Simulation summary

Formula, Space group, Functional, Harmonic mean of the directional hole effective masses [m_0]
CsSnBiBr6, P312, vdW-DF-cx, 3.295
Be2Zn3Te5, R3m, mTASK, 0.311